According to PET-MAD-S 1.6 (machine-learned potential), FrNbN2 (space group Fd-3m) has a volume of 22.4 Å³ per atom.
According to HSE06+D3, YSeI (space group Pmmn) (-2% biaxial strain parallel to (001)) has a calculated band gap of 3.02 eV.
According to GGA-PBEsol, AlInCuLiSe4 (space group I-4) (remark: doubtful) has a static permittivity of 10.1.
At the HISS level, Al3Ag (space group Pmmm) (remark: doubtful) shows a mean Fermi velocity of 12.35 10⁵ m/s.